Calculated properties

SnGe4C [I-4m2], +1.5% equibiaxial strain in (001); PBEsol (remark: doubtful: the average over energy may be far from the value at the Fermi level itself, and can even change the other way); density of states within about 0.2 eV of the Fermi level 0.245 states/eV per atom
HfTeSe [C2/m], -1.5% equibiaxial strain in (100); MS-PBEl; density of states within about 0.2 eV of the Fermi level 0.128 states/eV per atom
IrPt2 [P-3m1]; r2SCAN; density of states within about 0.2 eV of the Fermi level 1.468 states/eV per atom; mean Fermi velocity 4.108 10⁵ m/s; Drude plasma energy (mean over directions) 7.888 eV; Drude plasma energy (in the basal plane) 7.994 eV; Drude plasma energy (along c) 7.673 eV; resistivity times mean free path, ρλ (mean over directions) 4.466 10⁻¹⁶ Ω m²
ScAg2Al3 [P6/mmm]; r2SCAN; density of states within about 0.2 eV of the Fermi level 0.268 states/eV per atom
IrZn2 [Fm-3m]; r2SCAN; density of states within about 0.2 eV of the Fermi level 0.328 states/eV per atom; mean Fermi velocity 7.289 10⁵ m/s; Drude plasma energy (mean over directions) 5.792 eV; resistivity times mean free path, ρλ (mean over directions) 12.36 10⁻¹⁶ Ω m²
Ti2Ni3 [C2/m], in the unit cell of Ti2Pt3; AM05+SOC; density of states within about 0.2 eV of the Fermi level 1.171 states/eV per atom
BaMgCu [P-6m2]; PBEsol; density of states within about 0.2 eV of the Fermi level 0.653 states/eV per atom; mean Fermi velocity 5.105 10⁵ m/s; shear modulus (Hill average) 4.57 GPa; Young's modulus (Hill average) 12.99 GPa; elastic constant C11 38.32 GPa; elastic constant C12 36.21 GPa
PtAu3 [Pmm2]; HSE12s; density of states within about 0.2 eV of the Fermi level 0.296 states/eV per atom; mean Fermi velocity 9.849 10⁵ m/s
Ga3AlN2As2 [Cm]; r²SCAN+SOC; density of states within about 0.2 eV of the Fermi level 0.099 states/eV per atom
V3N [P6322]; PBEsol+SOC; density of states within about 0.2 eV of the Fermi level 1.131 states/eV per atom
NiCu4 [I4/m], +2.4% equibiaxial strain in (001); LDA; density of states within about 0.2 eV of the Fermi level 0.434 states/eV per atom; energy relative to the unstrained cell 5.458 meV/atom; mean in-plane stress, positive in tension 3.103 GPa
SnSTe [P63mc]; HSEsol; density of states within about 0.2 eV of the Fermi level 0.200 states/eV per atom
ε1-copper germanide, biaxially strained by +3% in the (010) plane, cell otherwise fixed; r2SCAN; density of states within about 0.2 eV of the Fermi level 0.281 states/eV per atom; energy relative to the unstrained cell 20.09 meV/atom; mean in-plane stress, positive in tension 7.960 GPa
AuBe5-type ZrCu5; r²SCAN+SOC; density of states within about 0.2 eV of the Fermi level 0.532 states/eV per atom
Cu4PtAl5 [P4/mmm]; optB88-vdW; density of states within about 0.2 eV of the Fermi level 0.242 states/eV per atom
TaNi2Ga [P4/mmm]; PBEsol; density of states within about 0.2 eV of the Fermi level 0.677 states/eV per atom; mean Fermi velocity 4.780 10⁵ m/s; shear modulus (Hill average) 72.07 GPa; Young's modulus (Hill average) 193.5 GPa; elastic constant C11 255.5 GPa; elastic constant C12 182.2 GPa
Nb6NiPt [Pm-3]; LAK; density of states within about 0.2 eV of the Fermi level 1.036 states/eV per atom
LaAlPAs [P-4m2]; PBEsol; density of states within about 0.2 eV of the Fermi level 0.093 states/eV per atom
PdAuNiSn2 [P3m1]; r2SCAN; density of states within about 0.2 eV of the Fermi level 0.375 states/eV per atom
Sc4PtIr3 [I4/mmm]; r2SCAN; density of states within about 0.2 eV of the Fermi level 0.334 states/eV per atom
nickel germanide (NiGe) [Pmmn], in the unit cell of NiSi; r2SCAN; density of states within about 0.2 eV of the Fermi level 0.254 states/eV per atom; mean Fermi velocity 6.742 10⁵ m/s
Ti3MoAl2C2 [P3m1]; PBEsol; density of states within about 0.2 eV of the Fermi level 0.342 states/eV per atom; shear modulus (Hill average) 126.2 GPa; Young's modulus (Hill average) 300.2 GPa; elastic constant C11 334.7 GPa; elastic constant C12 74.61 GPa; elastic constant C13 83.90 GPa
Cu2AuIn2 [P3m1]; PBEsol; density of states within about 0.2 eV of the Fermi level 0.258 states/eV per atom; shear modulus (Hill average) 37.78 GPa; Young's modulus (Hill average) 101.3 GPa; elastic constant C11 152.8 GPa; elastic constant C12 99.46 GPa; elastic constant C13 54.54 GPa
Hf2Mn3Ga [R-3m]; PBEsol; density of states within about 0.2 eV of the Fermi level 0.964 states/eV per atom; shear modulus (Hill average) 85.61 GPa; Young's modulus (Hill average) 224.7 GPa; elastic constant C11 320.8 GPa; elastic constant C12 165.0 GPa; elastic constant C13 128.7 GPa
C49 zirconium disilicide, under 6 GPa; MS-PBEl; density of states within about 0.2 eV of the Fermi level 0.201 states/eV per atom
fluorite-type PtSn2 [Fm-3m], biaxially strained by +2.4% in the (110) plane, cell otherwise fixed; HSE06; density of states within about 0.2 eV of the Fermi level 0.293 states/eV per atom; mean Fermi velocity 10.48 10⁵ m/s; energy relative to the unstrained cell 18.55 meV/atom; mean in-plane stress, positive in tension 5.212 GPa
Ta3Nb2CN4 [P3m1]; PBEsol; density of states within about 0.2 eV of the Fermi level 0.298 states/eV per atom; shear modulus (Hill average) 224.3 GPa; Young's modulus (Hill average) 551.4 GPa; elastic constant C11 613.4 GPa; elastic constant C12 217.0 GPa; elastic constant C13 143.1 GPa
HfSnSe4 [C2/m]; r2SCAN; density of states within about 0.2 eV of the Fermi level 0.157 states/eV per atom
Ta2Ti3CN4 [P3m1]; AM05; density of states within about 0.2 eV of the Fermi level 0.644 states/eV per atom; spin polarisation near the Fermi level 17.16 %; largest spin moment on one atom 0.213 μB
ZnHf4InC2 [P-6m2]; PBEsol; density of states within about 0.2 eV of the Fermi level 0.558 states/eV per atom; shear modulus (Hill average) 76.60 GPa; Young's modulus (Hill average) 193.4 GPa; elastic constant C11 282.0 GPa; elastic constant C12 84.04 GPa; elastic constant C13 65.32 GPa
CuGe2P3 [Imm2], in the unit cell of CuGe2As3; r2SCAN; density of states within about 0.2 eV of the Fermi level 0.087 states/eV per atom
NbMo5Ir2 [P-4m2]; OFR2; density of states within about 0.2 eV of the Fermi level 1.134 states/eV per atom